formula; symmetry; system; method; remark; mean size of an atom's magnetic moment [μB]; largest size of an atom's magnetic moment [μB]
ruthenium; P6_3/mmc, #194; randomly distributed Mn_Ru substitutional defects, 12.0 per 100 lattice sites, begun with parallel moments; GGA-PBEsol; some moments ended antiparallel, which may not be the lowest order; 0.03; 0.54
VSi2; P6222; randomly placed Si vacancies, 3.2 per 100 lattice sites, or 5% of the Si sites, begun with parallel moments; LDA on PBEsol geometries; -; 0.00; 0.00
dinickel silicide; Pnma, #62; randomly distributed Ni_Si substitutional defects, 12.0 per 100 lattice sites, or 36% of the Si sites, begun with parallel moments; LDA on PBEsol geometries; a cell changed shape, which a film might not allow; 0.00; 0.02
Co65Mo35 (amorphous); -; melt-quenched, begun with parallel moments; LDA on PBEsol geometries; a learned potential made the glass; 0.15; 1.01
Zr4Al3; P6/mmm; randomly placed Zr vacancies, 6.2 per 100 lattice sites, or 11% of the Zr sites, begun with parallel moments; LDA on PBEsol geometries; "many defects may have changed form on relaxing; relaxed without spin"; 0.00; 0.00
Co50W50 (amorphous); -; melt-quenched, begun with parallel moments; GGA-PBEsol; a learned potential made the glass; 0.02; 0.54
cobalt; P6_3/mmc, #194; randomly distributed B interstitials, 12.0 per 100 lattice sites, begun with parallel moments; GGA-PBEsol; "from only two cells; many defects may have changed form on relaxing; a cell changed shape, which a film might not allow"; 1.28; 1.69
iron disilicide; P4/mmm, #123; anti-site disordering, long-range order parameter 0.74, where 1 is ordered and 0 random, begun with parallel moments; GGA-PBEsol; not fully relaxed; 0.06; 1.85
titanium monosilicide; Pnma, #62; Si lattice sites left vacant at random, 3.1 per 100 lattice sites, or 6% of the Si sites, begun with parallel moments; GGA-PBEsol; relaxed without spin; 0.00; 0.10